First-principles data

orthorhombic ordered Sn0.5Ge0.25Si0.25 (Pmm2) | DFT (LDA) | near-Fermi-level density of states (DOS, window half-width ≈ 0.4 eV): 0.105 states/eV per atom